Calculated properties

Zr4MgSn [I422] (on the lattice of Zr4AlSn) was studied in DFT-r2SCAN, where its ρλ along the c-axis equals 14.58 10⁻¹⁶ Ω m².